PBEsol ΔSCF on HSE06 geometries predicts that an Al atom (bonded to 4 O at 1.69 to 1.83 Å; 5.2 Å into the amorphous Al2O3 from the interface) in a stack of HfO₂ on Al₂O₃ (both amorphous) (remark: atoms' shifts narrowly missed their lab check; one small model of the interface; the frozen core made Al's shifts 12% off in test molecules) has a core-level Al 2p binding-energy shift (relative to the mean line inside the amorphous Al2O3) of 0.24 eV, an initial-state part of the Al 2p shift (relative to the mean line inside the amorphous Al2O3) of 0.23 eV and a final-state (screening) part of the Al 2p shift (relative to the mean line inside the amorphous Al2O3) of 0.01 eV.
r2SCAN on r2SCAN+rVV10 geometries gives a C atom (in CF; bonded to F, and to 2 Si and 2 Co of the surface) of reacted CF2 (split into CF (on Co and Si) and F (on Si)) on Si-terminated bare CoSi₂(111) surface (outermost trilayer Si-Co-Si) (coverage = 0.91/nm2) (remark: other products may be lower) a Bader charge of C (ground state) of -0.85 e, a Bader charge of C (with the core hole, counting its charge) of -1.03 e and an adsorbate's gain of Bader electrons with the core hole (which overstates the charge transfer) of 0.90.
DFT-PBEsol gives the Cu adatom on pseudomorphic 2 ML Mo/W(110) (remark: the same calculation in r2SCAN+rVV10 missed its lab check on metal adatoms; the added element's arrangement is assumed) an adsorption energy from the free atom (negative if bound) of -3.683 eV.
DFT-PBEsol gives P on Ge's site in zinc-blende GeSi [F-43m] (ordered model, charge +1) an on-site force constant of P (in any direction) of 11.3 eV/Å².
HSE06 on r2SCAN geometries predicts that an O atom (bonded to 3 In and 1 Ga; 2.72 Å from the defect) at an O vacancy (charge +2; the missing O was bonded to 2 Ga and 3 Zn; nearest metals Zn at 2.1 Å, Ga at 2.2 Å, Zn at 2.4 Å, Zn at 2.4 Å and Ga at 2.8 Å) in underdense amorphous InGaZnO₄ of density 5.53 g/cm³ (remark: such values missed their lab check; a learned potential made the glass; includes a lasting rearrangement of the glass) has a quadrupole coupling C_Q of ¹⁷O of -3.10 MHz.
a collision-limit estimate on ωB97M(2)//PBE0-D3(BJ) gives the gas-phase reaction B(OH)2 → B(OH) + OH (remark: not checked against measurements) a log10 of an upper bound on the high-pressure rate constant in s⁻¹ (200 °C) of -27.4, a log10 of an upper bound on the high-pressure rate constant in s⁻¹ (300 °C) of -19.5 and a log10 of an upper bound on the high-pressure rate constant in s⁻¹ (400 °C) of -14.0.
r2SCAN on r2SCAN+rVV10 geometries gives the reaction Si-CH3 + HF → Si-F + CH4 of one molecule with one Si-CH3 bond in organosilica glass (SiCOH) with Si:CH3 = 3:2 (model composition Si₂₇C₁₈O₄₅H₅₄) (attack on Si bonded to 3 O and 1 C, cleaving one typical 1.83 Å bond to C that carries 3 H and 1 Si, at 110°, 110° and 113° to that bond) (remark: barely checked against measurements; the glass is a bond-switching model; probably about 0.2 eV too low, to judge by coupled cluster on molecules) a transition-state energy (relative to the free gas and the empty glass) of 1.48 eV and an activation barrier (from the molecule's lowest state beside the bond) of 1.87 eV.
RPBE-D3//r2SCAN+rVV10 predicts that SiMe3(NHSiMe3) adsorbed on bare AlN(10-10) (coverage 0.59 per nm², intact) (remark: not checked against measurements; at best metastable, as a reacted form is lower in r2SCAN+rVV10) has an adsorption energy (negative if bound) of -1.97 eV.
RPBE gives an extra Al atom adsorbed on the terminating Al layer of Os₂Al₃-type Ru₂Al₃(101) (most stable termination, unreconstructed) (remark: not checked against measurements; this ideal face wouldn't be stable in equilibrium; uses lower magnetic states in which it wasn't relaxed) an effective formation energy (against the bulk, stoichiometric crystal at 300 °C) of -0.23 eV.
r2SCAN+rVV10//rev-vdW-DF2 predicts that MoF₆* → MoF₅* + F* on Mo(110) precovered with 23.2 B/nm² (A = 1.12 nm²) (remark: the same calculation in rev-vdW-DF2 missed its lab check on clean surfaces' barriers; a ligand has nearly left the adsorbed molecule; only an estimate, as no saddle converged) has a reverse activation barrier from the separately adsorbed products of 1.84 eV.
RPBE//r2SCAN+rVV10 predicts that the reaction Hf* + 4 F* + 3 CH3SH(g) → Hf vacancy + HfF(SCH3)3(g) + 3 HF(g) at a top Hf atom (originally bonded to 6 F) on HfF₄(100) facet (cell area 1.52 nm²) (remark: r2SCAN+rVV10 missed its lab check on which materials etch) has an overall reaction energy per atom removed of 3.77 eV.
DFT-r2SCAN gives Al-substituted m-phase HfO₂ (P21/c) with an Al cation fraction of 6.25% and a compensating O-vacancy fraction of 1.56% (lattice-matched to the polar phase's (111) plane under +3% biaxial strain, own minimum-energy orientation, cation disorder from a single Hf₃₀Al₂O₆₃ SQS) (remark: not checked against measurements) a mean static permittivity (at fixed strain) of 18.9, a static permittivity normal to the film (at fixed strain, with its long axis at about 55° to the film's normal, its twofold axis at about 55° to the film's normal and the normal within its obtuse angle) of 18.0, a mean optical permittivity of 4.55, a lowest principal static permittivity (at fixed strain) of 15.4, a middle principal static permittivity (at fixed strain) of 18.7 and a highest principal static permittivity (at fixed strain) of 22.5.
ωB97M-V//r2SCAN+rVV10 gives the reaction O-H* + HfCpCl3 → O-HfCl3* + CpH (HfCpCl3 = trichloro(cyclopentadienyl)hafnium) at a full inhibitor layer of bis(dimethylamino)dimethylsilane (bound by SiMe2(NMe2)2 + H* → SiC4H12N* + C2H7N; 1.7 per nm²) on amorphous HfO₂ film surface with an areal OH density of 6.7/nm² (supercell area of 1.19 nm²) (remark: not checked against measurements; one patch of a glass that a learned potential made) a transition-state energy (relative to the separated reactants) of 0.67 eV, an activation barrier (from the adsorbed state) of 1.32 eV, a shift of the transition-state energy by the inhibitor (inhibited less uninhibited surface, each at its best site) of 1.80 eV, a reaction energy (from the separated reactants to the adsorbed products) of -1.04 eV and a reaction energy (from the separated reactants to the separated products) of -0.24 eV.
r2SCAN with HSE06 band edges + a hydrogenic model with r2SCAN's band mass predicts that the point defect Znᵢ in beta-Ga₂O₃ (remark: a lower state may be missing; the host's gap may be too narrow) has a transition level above valence band (+2/+1) of 4.08 eV, a transition level below conduction band (+2/+1) of 0.12 eV, a transition level above valence band (+1/0) of 4.17 eV and a transition level below conduction band (+1/0) of 0.03 eV.
a collision-limit estimate on ωB97M-V//PBE0-D3(BJ) predicts that the gas-phase reaction SbH2(OH) → SbH2 + OH (remark: not checked against measurements) has a log10 of an upper bound on the high-pressure rate constant in s⁻¹ (200 °C) of -17.4, a log10 of an upper bound on the high-pressure rate constant in s⁻¹ (300 °C) of -11.3 and a log10 of an upper bound on the high-pressure rate constant in s⁻¹ (400 °C) of -7.1.
transition-state theory on r2SCAN-D4//PBE0-D3(BJ) gives the gas-phase reaction NiCl2 + NH3 → NiCl(NH2) + HCl (remark: not checked against measurements; the saddle lies below the separated products; the barrier from the reactants' complex may be much higher) a log10 of the rate per molecule in s⁻¹ under 100 Pa of the co-reactant (200 °C) of -3.2, a log10 of the rate per molecule in s⁻¹ under 100 Pa of the co-reactant (300 °C) of -1.8 and a log10 of the rate per molecule in s⁻¹ under 100 Pa of the co-reactant (400 °C) of -0.8.
DFT-r2SCAN gives an O atom (bonded to 2 In and 2 Zn; 3.76 Å from the defect) at an O vacancy holding two H (charge +2; as one H on metal and a hydroxyl; the missing O was bonded to 1 In, 1 Ga and 2 Zn; nearest metals In at 2.0 Å, Zn at 2.2 Å, Zn at 2.4 Å, Ga at 2.6 Å and Zn at 3.5 Å) in amorphous In-Ga-Zn oxide (In:Ga:Zn = 1:1:2) (remark: such values missed their lab check; a learned potential made the glass; includes a lasting rearrangement of the glass) a quadrupole coupling C_Q of ¹⁷O of 1.93 MHz and a field-gradient asymmetry η of 0.89.
scalar-relativistic PBE0 gives a system of two uncharged Cd atoms in free space (ΔE = E_pair − ΣE_atom, lowest electronic state identified) (remark: not checked against measurements) an interaction energy (0.8 Å apart) of 643.1 eV, an interaction energy (0.9 Å apart) of 406.6 eV, an interaction energy (1 Å apart) of 263.8 eV, an interaction energy (1.1 Å apart) of 174.1 eV, an interaction energy (1.2 Å apart) of 115.9 eV and an interaction energy (1.3 Å apart) of 76.77 eV.
r2SCAN+rVV10 predicts that initially bare Cu(110), after adsorbing 1.4 F per nm² (0.72 nm² cell) (remark: from a provisional projection) has a mean ICOHP of the intact back bonds to Cu before the modification (surface Cu bonded to 1 F of the added atoms) of -0.93 eV and a mean ICOHP of the intact back bonds to Cu after the modification (surface Cu bonded to 1 F of the added atoms) of -0.83 eV.
HISS predicts that oxygen-vacancy–hydrogen complex near the interface of an amorphous HfO₂ film on amorphous In₂O₃ (at a depth of 2.4 Å in amorphous In₂O₃ from interface 1) (remark: one site in one model; shallow levels aren't counted; the passivant doesn't stay bonded at the defect; includes a wider rearrangement of the stack) has a stable charge across the gap of amorphous In2O3 of 3 e.
DFT-PBEsol predicts that the band of the O-H stretch of hydrogen-bonded OH bonded to two Al (one mode per cell) at the reacting site before the step O-H* + Hf(OMe)4 → O-Hf(OMe)3* + MeOH on OH-terminated α-Al₂O₃(0001) with 15.3 bridging OH nm⁻² (simulation cell of 1.4 nm²) (remark: such values missed their lab check in r2SCAN+rVV10) has a harmonic wavenumber of 3403 cm-1.
HSE06 on r2SCAN geometries predicts that an In atom (neighbours O at 2.11, 2.13, 2.30, 2.32 and 2.33 Å; H at 1.82 Å; nearest metal Zn at 3.03 Å; 1.82 Å from the defect) at an O vacancy holding two H (charge 0; as two H on metals; the missing O was bonded to 4 In; nearest metals In at 1.9 Å, In at 2.2 Å, In at 2.4 Å, In at 2.4 Å and Ga at 3.4 Å) in amorphous mixed oxide of indium, gallium and zinc in the atomic proportions 3:1:2 (remark: such values missed their lab check, which had only other elements; a learned potential made the glass; the sign means little, as η is near 1) has a quadrupole coupling C_Q of ¹¹⁵In of 295 MHz and a field-gradient asymmetry η of 0.90.
DFT-PBEsol gives cubic Laves phase SrPd₂ (after r2SCAN structural relaxation) a mean Fermi velocity of 4.33 ×10⁵ m/s.
r2SCAN+rVV10 predicts that a Cl atom (bonded to V; one of 3 alike) of gaseous trichlorooxovanadium (VOCl3) (free molecule) has a bond length Cl-V of 2.14 Å.
r2SCAN-D4/SMD//B3LYP-D4 predicts that the aqueous cleavage of the Si-O bond of SiF2-O in the ring SiF2O(SiH2O)3 (a cluster model of SiO2) by HF2⁻ (with 3 extra explicit water molecules and 1 M etchant, via an associative route) (remark: this method missed its lab check) has a Gibbs energy of the reactant complex relative to the separated reactants (25 °C) of 11.9 kJ/mol, a Gibbs energy of the first transition state relative to the separated reactants (Si-F forms, 25 °C) of 18.9 kJ/mol, a Gibbs energy of the first intermediate relative to the separated reactants (adduct, 25 °C) of -10.4 kJ/mol, a Gibbs energy of the second transition state relative to the separated reactants (Si-F forms and 2 H transfers, 25 °C) of 10.7 kJ/mol, a Gibbs energy of the second intermediate relative to the separated reactants (adduct, 25 °C) of -15.4 kJ/mol and a Gibbs energy of the third intermediate relative to the separated reactants (adduct, 25 °C) of -15.7 kJ/mol.
r2SCAN+rVV10//rev-vdW-DF2 gives the reaction SiC* → C* + Si* on Si-terminated NbSi2(10-12) (remark: not checked against measurements) a reaction energy (each species adsorbed separately) of 1.00 eV.
ωB97M-V//ωB97X-D3(BJ) gives the gas-phase dissociative electron attachment e⁻ + Si(nBu)F2 → SiF2 + nBu⁻ (remark: not checked against measurements) a thermochemical threshold energy at 0 K of 1.52 eV.
DFT-r2SCAN gives an O atom (bonded to 1 Ga and 2 Zn; 3.24 Å from the defect) at interstitial H (charge -1; as H on metal; nearest metals Zn at 1.6 Å, Zn at 1.8 Å, Zn at 2.8 Å, Zn at 3.2 Å and Ga at 3.3 Å) in amorphous gallium zinc oxide with an atomic Ga:Zn ratio of 1:2 (remark: not checked against measurements; a learned potential made the glass; usually not the lowest form at this charge; includes a lasting rearrangement of the glass; without the cell's charged background, about 0.2 eV higher per unit of positive charge; with the core hole its sign may differ) an initial-state O 1s binding-energy shift (relative to its element's mean in the defect-free film) of -0.93 eV and an initial-state O 1s binding-energy shift (relative to the same atom without the defect) of -0.01 eV.
harmonic transition-state theory on rev-vdW-DF2 predicts that the reaction Ir(acac)(CO)2* → Ir(acac)(CO)* + CO* on Ir(111) precovered with 1.2 acac per nm² (1.61 nm² cell, acac: acetylacetonate) (remark: this method missed its lab check on clean surfaces' barriers; may be too fast, as any rise to the separated fragments isn't counted) has a log10 of the forward rate constant in s⁻¹ (200 °C) of 8.2, a log10 of the forward rate constant in s⁻¹ (300 °C) of 9.2, a log10 of the forward rate constant in s⁻¹ (400 °C) of 9.9 and a log10 of the reaction probability per collision from the gas (300 °C, if the layer doesn't block it) of 0.0.
r2SCAN on r2SCAN+rVV10 geometries gives the reaction Si-N + H2O → Si-OH + H-N of one molecule with one Si-N bond in hydrogenated amorphous silicon nitride (SiN:H) with 20% H (modelled as Si44N62H26) (at one 1.71 Å bond picked as typical, with the attacked Si bonded to 4 N, and the leaving N to 3 Si at angles of 111° and 131° to the bond) (remark: the same calculation in r2SCAN+rVV10 missed its lab check on reaction energies; the glass is a bond-switching model; other bonds change too; the attacked bond doesn't fully break) a reaction energy (from the free gas and the empty glass, negative if favourable) of 1.27 eV.
transition-state theory on optB88-vdW//r2SCAN+rVV10 predicts that the reaction Ru(chd)(CO)3 → RuC9H8O3* (in which its C bonds to the surface's O; Ru(chd)(CO)3 = tricarbonyl(1,3-cyclohexadiene)ruthenium) on hydroxylated monoclinic ZrO₂(-111) facet bearing 4.5 bridging OH groups per square nanometer (lateral cell area 1.33 nm², under 10 Pa of gas) (remark: r2SCAN+rVV10 missed its lab check on sticking probabilities; the product can fall back, so it assumes a further step that takes 1 s; with estimated vibrations) has a log10 of the net rate per site in s⁻¹, ignoring competing reactions (150 °C) of -12.3, a log10 of the net rate per site in s⁻¹, ignoring competing reactions (250 °C) of -13.1, a log10 of the net rate per site in s⁻¹, ignoring competing reactions (350 °C) of -13.6 and a log10 of the net rate per site in s⁻¹, ignoring competing reactions (450 °C) of -14.0.
DFT-r2SCAN gives the H-decorated Si dangling bond with one back bond each to Ge, O and Si near the interface of the HfO₂/SiO₂ stack with Si₀.₅Ge₀.₅(001) coherently strained to Si (0.6 Å into Si₀.₅Ge₀.₅ from interface 1 (top (001) face of Si₀.₅Ge₀.₅, in contact with SiO₂)) (remark: one site in one model; a lower structure may be missing; the same calculation in HSE06 missed its lab check) a passivation reaction energy (negative if exothermic) exchanging atoms with H2 molecules (Fermi level at mid-gap of Si0.5Ge0.5) of -1.22 eV.